DFT results

According to rVV10, a 2D sheet of silicon monophosphide (SiP) (#12) (3 layers) has a cleaving energy of 0.39 J m⁻².

According to CHGNet 0.3.0 (machine-learned potential), Cs2KScV2O8 (#156) has a polycrystalline transverse sound velocity of 2.237 km/s and a Debye temperature derived from elastic moduli of 284.4 K.